{"compound": "a-InGaZnO4 model prepared by cooling at 270 K/ps", "system": "In atom (bonded to 6 O at 2.11 to 2.41 Å), sample 7, generated by quenching, no defect introduced", "method": "r²SCAN", "remark": "such values missed their lab check, which had only other elements; a learned potential made the glass; the sign means little, as η is near 1", "QCC C_Q for In-115 [MHz]": 167, "quadrupolar asymmetry parameter ηQ": 0.94}
{"compound": "amorphous In-Zn oxide (In:Zn = 1:5)", "system": "In atom (bonded to 5 O; 3.38 Å from the defect) at interstitial H (charge -1; as a hydroxyl; nearest metals Zn at 2.4 Å, Zn at 2.4 Å, Zn at 2.6 Å, Zn at 2.8 Å and Zn at 2.9 Å)", "method": "LAK on r2SCAN geometries", "remark": "such values missed their lab check, which had only other elements; a learned potential made the glass; it may ionize in a larger cell; metals trap two of the electrons, and in HSE06 such forms are almost never as stable as charge +1; includes a lasting rearrangement of the glass; the sign means little, as η is near 1", "QCC C_Q for In-115 [MHz]": 246}
{"compound": "amorphous 4:1:1 indium-gallium-zinc oxide", "system": "In atom (bonded to 5 O and 1 H; to 5 O without the defect; 2.23 Å from the defect) at an O vacancy holding two H (charge 0; as two H on metals; the missing O was bonded to 4 In; nearest metals In at 2.2 Å, In at 2.2 Å, In at 2.2 Å, In at 2.3 Å and In at 3.7 Å)", "method": "r²SCAN", "remark": "such values missed their lab check, which had only other elements; a learned potential made the glass; includes a lasting rearrangement of the glass; the sign means little, as η is near 1", "QCC C_Q for In-115 [MHz]": 209, "quadrupolar asymmetry parameter ηQ": 1}
{"compound": "amorphous In-Ga-Zn oxide (In:Ga:Zn = 3:1:1)", "system": "In atom (bonded to 5 O; 3.94 Å from the defect) at an O vacancy holding one H (charge +1; as H on metal; the missing O was bonded to 2 In and 1 Ga; nearest metals Ga at 1.6 Å, In at 2.2 Å, In at 2.6 Å, In at 3.2 Å and In at 3.6 Å)", "method": "r²SCAN", "remark": "such values missed their lab check, which had only other elements; a learned potential made the glass", "QCC C_Q for In-115 [MHz]": 230, "quadrupolar asymmetry parameter ηQ": 0.50}